DFT results

Calculations on GaAlN2 in R3m (+2% biaxial strain in the (11-20) plane) with DFT (PBEsol) yield an energy relative to the unstrained cell of 11.38 meV/atom and a mean in-plane stress, positive in tension of 8.162 GPa.

With DFT (LDA), we obtain for L12 Ni3Fe in Pm-3m (-3% biaxial strain in the (001) plane) (remark: doubtful: it includes the strain energy of another functional's geometry) an energy relative to the unstrained cell of -15.38 meV/atom.